Computed values

Within SevenNet-l3i5 (machine-learned potential), monoclinic Ni5Fe3B4 in Pm, monoclinic is found to have a shear modulus (Hill average) of 86.51 GPa, a Young's modulus (Hill average) of 228.7 GPa, a highest zone-centre vibration of the computed cell of 544.3 cm⁻¹ and an energy of mixing from Ni2B and Fe2B in the I4/mcm structure of 50.4 meV/atom.
Within GGA-PBEsol, tetragonal ordered Sc0.5In0.5N in P4/mmm, tetragonal is found to have a shear modulus (Hill average) of 122.5 GPa, a Young's modulus (Hill average) of 304.2 GPa, an elastic constant C11 of 386.6 GPa, an elastic constant C12 of 85.71 GPa and an elastic constant C13 of 127.3 GPa.